Computed values

cubic zinc(II) selenide, point defect Va_Zn, net charge -2 e by DFT-r2SCAN (remark: such values missed their lab check, which had only other elements) => mean initial-state Se 3d binding energy shift of 4 atoms at 2.3 Å from the defect centre, relative to the pristine crystal -1.38 eV, mean initial-state Zn 2p binding energy shift of 12 atoms at 3.9 Å from the defect centre, relative to the pristine crystal -0.79 eV